DFT results

ordered CdS$_{0.5}$Te$_{0.5}$ (R$\bar{3}$m, no. 166), at a pressure of 2 GPa by DFT (r2SCAN) -> mean density of states in a window of roughly ±0.2 eV centred on E$_F$ 0.197 states/eV per atom, Fermi-surface average of v$_F$ 4.790 10⁵ m/s
I2 Lu2 Pb1 (R$\bar{3}$m, no. 166), under biaxial strain of -0.75% in the (0001) plane by BEEF-vdW -> volume 36.7 A^3/atom